According to DFT (PBE), a (110) film of TiSi (about 7 Å thick) has an a of 3.603 angstrom, a b of 5.096 angstrom, a nearest-neighbor distance averaged over all atoms of 2.516 angstrom and a thickness between the outermost atoms of 5.889 angstrom.